Within DFT-r2SCAN, a Ga atom (with a share of the trapped electrons; neighbours O at 1.84, 1.90 and 1.96 Å; nearest metal Ga at 2.39 Å; 1.56 Å from the defect) at an O vacancy (charge 0; the missing O was bonded to 3 Ga; nearest metals Ga at 1.5 Å, Ga at 1.6 Å, Ga at 2.8 Å, Ga at 3.1 Å and Ga at 3.7 Å) in amorphous Ga-Zn-O with Ga:Zn = 5:1 (remark: not checked against measurements; a learned potential made the glass; with the core hole its sign may differ) is found to have a Ga 1s XPS binding energy shift (initial-state approximation) referenced to the mean of all Ga sites in the defect-free film of 0.19 eV and an initial-state contribution to the Ga 1s binding energy shift, referenced to the same atom with no defect present of -0.05 eV.

The hafnium–fluorine complex (HfAl–FO) in sapphire (Al2O3) (charge +1, spin 1/2, about C1 symmetry) was studied in PBEsol on HSE06 geometries, where its total spin-up minus spin-down population of the Al atoms equals 0.17 electrons, its total spin-up minus spin-down population of the F atoms equals 0.10 electrons, its total spin-up minus spin-down population of the Hf atoms equals 0.49 electrons and its total spin-up minus spin-down population of the O atoms equals 0.24 electrons.

the gas-phase dissociative ionization e⁻ + GeMe3(NMe2) → GeMe3 + NMe2⁺ (rearranged) + 2 e⁻ was studied in B2GP-PLYP-D3(BJ)//ωB97X-D3(BJ) (remark: not checked against measurements), where its thermodynamic threshold (T = 0 K) equals 9.02 eV.

Within DFT-r2SCAN, Cu2 La1 Si2 in I4/mmm, tetragonal (remark: not checked against measurements) is found to have a (ħω_p,a)² of 24.7 eV² and a (ħω_p,c)² of 26.0 eV².

A Ga atom (with a share of the trapped electrons; neighbours O at 1.86, 1.90 and 1.98 Å; nearest metal Ga at 2.48 Å; 3.52 Å from the defect) at interstitial H (charge -1; as a hydroxyl; nearest metals Ga at 2.4 Å, Ga at 2.5 Å, In at 2.6 Å, Ga at 3.0 Å and Ga at 3.1 Å) in amorphous In-Ga-O with In:Ga = 1:5 was studied in HSE06 ΔSCF on r²SCAN geometries (remark: not checked against measurements; a learned potential made the glass; metals trap two of the electrons, and in HSE06 such forms are almost never as stable as charge +1; without the cell's charged background, about 0.2 eV higher per unit of positive charge), where its Ga 2p XPS binding energy shift vs. the mean over Ga atoms in the defect-free film equals -0.48 eV.

Within r²SCAN molecular dynamics, one impact of a neutral 50 eV Xe atom on Cl/Si(100)-(2×1) (two Cl per dimer, one on each atom) (incident along the normal, aimed at a point 0.1 Å from the highest Si atom, on a line that passes 0.75 Å from Cl 1.9 Å above the top and 0.10 Å from Si at the top, slab at 0 K, depths below the host's highest atom, negative above it) (remark: one trajectory, not a mean) is found to have a potential energy change ΔV at 1.3 fs along the trajectory of -0.02 eV, a potential energy change ΔV at 8.9 fs along the trajectory of 0.05 eV, a potential energy change ΔV at 16.5 fs along the trajectory of 0.80 eV, a potential energy change ΔV at 24.2 fs along the trajectory of 4.64 eV, a potential energy change ΔV at 32.7 fs along the trajectory of 11.40 eV and a potential energy change ΔV at 43.6 fs along the trajectory of 5.54 eV.

Within DFT-r2SCAN, an O atom (bonded to 1 In, 2 Ga and 1 Zn; 2.48 Å from the defect) at an O vacancy holding one H (charge -1; as H on metal; the missing O was bonded to 1 In, 1 Ga and 1 Zn; nearest metals Ga at 1.7 Å, Zn at 1.7 Å, In at 2.4 Å, Ga at 2.6 Å and In at 2.9 Å) in amorphous InGaZnO4 (remark: such values missed their lab check; a learned potential made the glass; it may ionize in a larger cell; metals trap two of the electrons, and in HSE06 such forms are almost never as stable as charge +1) is found to have an electric quadrupole coupling constant C_Q of the O-17 nucleus of -2.16 MHz and a quadrupolar asymmetry parameter ηQ of 0.65.

Within optB88-vdW//rev-vdW-DF2, the reaction H2* → 2 H* on Ru/Si-terminated CsCl-type RuSi(110) precovered with 14.4 H per nm² (0.97 nm² cell) (remark: the same calculation in rev-vdW-DF2 missed its lab check on clean surfaces' barriers; getting through the layer probably has a higher barrier) is found to have an intrinsic activation energy of the surface step, from the adsorbed reactant of 0.24 eV, a reverse activation energy relative to the separately adsorbed products of 0.08 eV and a TS energy vs. gas-phase reactant of 0.16 eV.

an m-ZrO2 (001) slab in vacuum (P21/c, 6 cation layers) (2×1 cell, bare, doped with 1 Al for Zr and 1 F for O per 54 Å² cell, dopants in the outermost cation layer) was studied in LDA on r²SCAN+rVV10 geometries (remark: the same calculation in r2SCAN+rVV10 missed its lab check), where its segregation energy relative to the film center (negative = favorable) equals -1.511 eV per Al.

The tin–fluorine complex (SnZn–FO) in wurtzite ZnO in P6_3mc, hexagonal (in its lowest form at each charge) was studied in DD-r²SCAN (remark: not checked against measurements), where its lowest of the three principal elastic dipole components, charge +1, Fermi level pinned to the VBM (positive = lattice dilation) equals 9.1 eV, its intermediate principal value of the force dipole tensor (elastic dipole, positive for dilation of the crystal) in the +1 charge state, EF at the valence band top equals 10.8 eV and its largest principal value of the elastic dipole tensor in charge state +1 with the Fermi level at the VBM (positive for lattice expansion) equals 14.6 eV.

Within DFT-HSE06, the sulfur–manganese complex (SN–MnGa) in wurtzite GaN in P6_3mc, hexagonal (in its lowest form at each charge) (remark: the pair may not be bound; a doubtful electronic state; it may have changed its form; not checked against measurements) is found to have a formation enthalpy change ΔHf of the defect (q = +2, EF = E_VBM) at +1.5% hydrostatic volumetric strain of -252 meV.

A C atom (bonded to 3 F and C; one of 2 alike) of intact adsorbed hexafluoroacetylacetone (enol) on pristine Si0.5Ge0.5(100) with buckled dimers in a p(2×2) arrangement (coverage 0.82 per nm²) was studied in PBEsol ΔSCF on r²SCAN+rVV10 geometries (remark: not checked against measurements; one random arrangement of the alloy; less sure, as electrons probably drifted into a level that the hole pulls down), where its C 1s BE shift relative to the free Hhfac molecule (C bonded to 3 F and C), 2-atom average equals -2.16 eV.

Within DFT-r2SCAN, an O atom (bonded to 2 In and 1 Ga; 3.97 Å from the defect) at an O vacancy holding one H (charge -1; as H on metal; the missing O was bonded to 2 In and 2 Ga; nearest metals In at 1.8 Å, Ga at 2.0 Å, In at 2.1 Å, Ga at 2.5 Å and Ga at 3.7 Å) in amorphous In-Ga-O with In:Ga = 1:2 (remark: not checked against measurements; a learned potential made the glass; metals trap two of the electrons, and in HSE06 such forms are almost never as stable as charge +1; without the cell's charged background, about 0.2 eV higher per unit of positive charge; with the core hole its sign may differ) is found to have an O 1s XPS binding energy shift (initial-state approximation) referenced to the mean of all O sites in the defect-free film of -0.24 eV and an initial-state contribution to the O 1s binding energy shift, referenced to the same atom with no defect present of 0.09 eV.

Within BEEF-vdW on rescaled rev-vdW-DF2 geometries, a single Sc impurity on a subsurface Ni site 2.0 Å deep in ferromagnetic Ni(111) (remark: the same calculation in rev-vdW-DF2 missed its lab check on pure metals) is found to have a ΔE for host + Sc(s) → host with Sc replacing one Ni + Ni(s, ferromagnetic) of -1.28 eV and an energy of segregation from the corresponding site 4.0 Å deep to this site (negative if favorable) of -0.26 eV.

Mg on Al's site in Ru2Al3 in I4/mmm (the lowest of the inequivalent sites, rich limits set by the pure elements or spontaneous vacancies, ignoring other compounds) was studied in optB86b-vdW on r²SCAN geometries (remark: not checked against measurements), where its dissolution energy of Mg from bulk Mg (Ru-rich) equals 0.18 eV and its dissolution energy of Mg from bulk Mg (Al-rich) equals 1.30 eV.

SiH4* dissociation to SiH3* + H* on the (111) face of Si-terminated CoSi2 carrying 0.7 diisopropyl-diazabutadiene per nm² (1.49 nm² cell, iPr-dad: 1,4-diisopropyl-1,4-diazabutadiene) was studied in rev-vdW-DF2 (remark: not checked against measurements), where its energy change of the surface reaction, each species adsorbed on its own equals -1.05 eV.

adsorbed acetic acid on the bare (111) surface of silver (coverage 0.87 per nm², intact) was studied in rev-vdW-DF2 (remark: the same calculation in r2SCAN+rVV10 missed its lab check), where its adsorption energy, negative when adsorption is favourable equals -0.38 eV.

Within r²SCAN+rVV10, the reaction N2H4 → NHNH2* + H* (dissociative adsorption) on Al(111) surface, no adsorbates or surface termination groups (1.10 nm² cell) (remark: not checked against measurements) is found to have a pre-reaction adsorption energy, negative when bound of -0.92 eV and a ΔE_rxn from the separated reactants to the product of -1.24 eV.

the reaction MoCp2* → Mo(Cp)* + (Cp)* on Mo/Si-terminated tetragonal MoSi2(110) was studied in rev-vdW-DF2, where its Mo-C bond length in the transition state (breaking bond) equals 3.08 Å, its ν_imag of the transition state (magnitude, slab frozen) equals 47 cm^-1, its net QTAIM charge on the adsorbate in the transition state equals -0.35 e and its E_ZPE(TS) − E_ZPE(IS) equals -0.02 eV.

The reaction O-H* + O-La(OH)2* → (O)2La(OH)* + H2O (condensation; following O-H* + LaCp3 → O-La(C5H5)2* + CpH and then O-La(C5H5)2* + H2O → O-La(C5H5)(OH)* + CpH and then O-La(C5H5)(OH)* + H2O → O-La(OH)2* + CpH; the grafted La is bonded to two O and three OH of the surface) on non-crystalline SiO2 bearing 4.1 surface OH groups per nm² (1.45 nm² cell) was studied in r²SCAN+rVV10 (remark: one patch of a glass that a learned potential made; the initial surface has a lower form), where its computed thin-slab band gap with surface states for the starting surface equals 5.46 eV.

Within r²SCAN on HSE06 geometries, platinum at the silicon position (PtSi) in beta-SiC (3C polytype, charge 0, spin 1, about Cs symmetry, nucleus: C with 3 Si at 1.84 to 1.88 Å and 1 Pt at 2.04 Å, 2.04 Å from the atom with the most spin, mean of 2 alike) (remark: the ground state is unsure) is found to have an atomic spin population (Voronoi partitioning) of 0.190 electrons.

MoCp(CO)2(NO) adsorbed on Mo(321) precovered with 6.6 CO per nm² (1.67 nm² cell) was studied in rev-vdW-DF2, where its shortest Mo_ads–Mo_surf distance equals 2.87 Å, its d_min(C–Mo), adsorbate C to surface Mo equals 2.16 Å, its d_min(O–Mo), adsorbate O to surface Mo equals 2.01 Å, its d_min(N–Mo), adsorbate N to surface Mo equals 2.10 Å, its longest Mo-C bond length in the adsorbate equals 2.38 Å and its max. C-C bond length (adsorbate) equals 1.43 Å.

The titanium–nitrogen complex (TiZr–NO) in monoclinic ZrO2 (charge +2, spin 1/2, on the O site with 3 Zr at a mean 2.09 Å, about C1 symmetry, nucleus: Ti with 6 O at 1.92 to 2.28 Å and 1 N at 2.02 Å, part of the defect, 2.02 Å from the atom with the most spin) was studied in DFT-HSE06 (remark: transition-metal guests' couplings missed their lab check; the orbital term is left out, and may be large), where its ⁴⁷Ti anisotropic hyperfine coupling b (A∥ = a + 2b) equals -0.48 MHz.

An O atom (bonded to 3 Ta of the surface) of reacted acetic acid (split into C2H3O (on Ta), O (on Ta) and H (on Ta)) on bare θ-TaN(0001), ending in Ta (coverage 1.12 per nm²) was studied in RPBE ΔSCF on r²SCAN+rVV10 geometries (remark: its lab check passed, but had no case like this; the surface is metastable, as it has a lower form; other products may be lower), where its BE(O 1s) relative to the Fermi edge with single-line experimental calibration equals 530.56 eV.